When tetragonal Mo1 Ta3 (P4/mmm, tetragonal) is calculated with DFT-LDA, the near-Fermi-level density of states (DOS, window half-width ≈ 0.4 eV) is 1.021 states/eV per atom and the ΔE_mix vs. Im-3m Mo and Im-3m Ta is -73.16 meV atom⁻¹.

When a sheet of HfVS4 (C2/m) (2 layers) is calculated with PBE+D3(BJ), the electron work function is 5.8 eV.

We ran DFT (PBEsol) on Sn substituting for Ga in GaAl3As3Bi (R3m) (1 in 4) and found that its ΔE_sub is 1.1 eV.

When a (100) film of NiGe (about 8 Å thick) is calculated with DFT (PBE), the lattice constant a is 3.477 Å, the b is 5.843 Å, the nearest-neighbor distance averaged over all atoms is 2.379 Å and the height difference Δz between the highest and lowest atoms is 7.326 Å.

When a neutral N vacancy (next to 6 Mo) in WMo3N4 (P-6m2) (32-atom cell) is calculated with LAK, the near-Fermi-level density of states (DOS, window half-width ≈ 0.4 eV) is 0.379 states/eV per atom.

When the tetragonal ordered Sn₀.₅Si₀.₅O₂(001) surface (P-42₁m, tetragonal) (11.9 Å film) is calculated with DFT (PBEsol), the E_vac − E_CBM is 5.2 eV.

We ran DFT-LDA on trigonal ordered Sn₀.₂₅Ge₀.₇₅ (P3m1, trigonal) and found that its near-Fermi-level density of states (DOS, window half-width ≈ 0.4 eV) is 0.113 states/eV per atom.

When trigonal C3 Hf1 Ta2 (P-3m1, trigonal) is calculated with revPBE, the near-Fermi-level density of states (DOS, window half-width ≈ 0.2 eV) is 0.267 states/eV per atom.